According to rev-vdW-DF2//r2SCAN+rVV10, the reaction SiH(NMe2)3 → SiH(NMe2)2* + NMe2* (dissociative adsorption) on bare α-quartz SiO2(0001), closed by siloxane bridges (1.44 nm² cell) (remark: not checked against measurements) has an initial-state adsorption energy ΔE_ads (negative if energetically favourable) of -0.46 eV.